First-principles data

Compound	Symmetry	Case	Theory	Remark	Result
Ir8Pt	I4/mmm	(101) surface, 3.5 Å film	DFT (r2SCAN)	-	E_vac − EF 5.15 eV
tin sesquiselenide	Pnma	-	hybrid DFT (HSE06)	doubtful: it includes the strain energy of another functional's geometry	E_form -0.40 eV per atom
LiAlP2S6	C2/c	nanosheet, 1-layer	mBEEF	-	IP 7.05 eV
(110) RuPdGa2 surface	P4/mmm	t_film = 10.8 Å	DFT (LDA)	-	E_vac − EF 5.08 eV
ScPtSn	P63mc	-	DFT (PBEsol)	-	lowest zone-center optical phonon frequency (negative if imaginary) 66.66 cm⁻¹
(110) TiAu2Cu surface	P4/mmm	t_film = 8.4 Å	DFT (PBEsol)	-	D(E) averaged from about 0.2 eV below to about 0.2 eV above EF 0.730 states/eV per atom; spin polarization around the Fermi energy 13.78 %; largest atomic spin magnetic moment 0.719 μB
WMn4Ru	F-43m	-	DFT (PBEsol)	doubtful: the average over energy may be far from the value at the Fermi level itself, and can even change the other way	D(E) averaged from about 0.4 eV below to about 0.4 eV above EF 1.279 states/eV per atom
CaRhFeP2	F222	-	DFT (PBEsol)	-	length of lattice vector a 5.512 Å; b 5.513 Å; c-axis length 9.687 Å; ρ_calc 5.884 g/cm3; mean nearest-neighbour distance 2.437 Å; average distance from P to its 5 nearest neighbors 2.320 Å
HfTi2Se6	P-31m	nanosheet, layer count 2	r²SCAN+D3(BJ)	-	mean nearest-neighbour distance 2.572 Å; out-of-plane distance between the outermost atoms 9.176 Å; average layer spacing d_avg 6.110 Å
(110) Zr2InAl surface	P4/mmm	t_film = 6.5 Å	DFT (PBEsol)	-	E_vac − EF 3.84 eV
Ta3W2Mo3P8	Pm	neutral P vacancy (site 8 of 8), 32-atom cell	WC	-	D(E) averaged from about 0.4 eV below to about 0.4 eV above EF 0.465 states/eV per atom
(10-10) Zr6GeBi2 surface	P-62m	t_film = 19.8 Å	r²SCAN+SOC	-	D(E) averaged from about 0.2 eV below to about 0.2 eV above EF 0.622 states/eV per atom
ZrTiCo2Ge2	Pmn21	-	DFT (r2SCAN)	-	average distance from Ti to its 16 nearest neighbors 2.976 Å
Ba3PbCu4Te8	I4mm	-	DFT (r2SCAN)	-	E_form -0.86 eV per atom
CaMgSb2	-	film, in (100) orientation,, ~9 Å thick ({100} of the parent tetragonal lattice), outermost Mg replaced by Zn	hybrid DFT (HSE06)	-	calculated lowest direct band-gap energy E_dir 0.641 eV
TaPd3	P21/m	-	DFT (PBEsol)	-	θD from elastic constants 348.2 K